Nd2SiO4Se (Pbcm): theory against experiment

Density
- lab: 6.246 g/cm³ (orthorhombic, 111 K, X-ray density)
- calculated, r2SCAN: 6.18 g/cm³